1. amorphous InGaZnO4 surface with OH at an areal density of 6.9 nm⁻², C atom (in C5HF6O2; bonded to H and 2 C) of reacted hexafluoroacetylacetone (enol) (split into C5HF6O2 (on Ga) and H (on O)), coverage 0.86 per nm²: HSE06 ΔSCF on r2SCAN+rVV10 geometries (remark: not checked against measurements; one small patch, and a learned potential made the glass; the surface is metastable, as it has a lower form; other products may be lower; less sure, as electrons probably drifted into a level that the hole pulls down) shift in carbon 1s binding energy from that of carbon bonded to hydrogen and 2 carbon atoms in hexafluoroacetylacetone vapour -1.62 eV
2. Ru (P63/mmc), mode I cleavage on (0001), cut between atomic planes 2.13 Å apart: DFT-r2SCAN traction at a rigid opening displacement of 0.15 Å 25.0 GPa, traction at a rigid opening displacement of 0.3 Å 36.0 GPa, traction at a rigid opening displacement of 0.45 Å 39.5 GPa, traction at a rigid opening displacement of 0.51 Å 39.7 GPa, traction at a rigid opening displacement of 0.6 Å 39.2 GPa, traction at a rigid opening displacement of 0.8 Å 36.0 GPa
3. Ta(OEt)5 adsorbed on α-cristobalite SiO2(101) with 4.9 single silanols per nm², coverage 0.61 per nm², intact: ωB97M-V//r2SCAN+rVV10 (remark: the same calculation in r2SCAN+rVV10 missed its lab check; counts from the monomer, though the vapour can be largely dimers) adsorption energy (negative if bound) -1.60 eV
4. a free-standing (-111) film of 5 cation layers cut from monoclinic (P21/c) HfO2, at -3% biaxial strain, bare: r2SCAN+rVV10 (remark: not checked against measurements; the k-mesh can miss a band edge) Eea relative to the bulk conduction-band edge (mean of both sides) 2.93 eV
5. reaction Al(N(CH3)2)(CH3)* → Al(CH3)* + N(CH3)2* on Mo(111): harmonic transition-state theory on rev-vdW-DF2 (remark: this method missed its lab check on barriers) log10(kf/s⁻¹) at 200 °C 8.9, log10(kf/s⁻¹) at 300 °C 9.7, log10(kf/s⁻¹) at 400 °C 10.3, 300 °C reverse rate constant per site at unit coverages, log10(k/s⁻¹) 9.3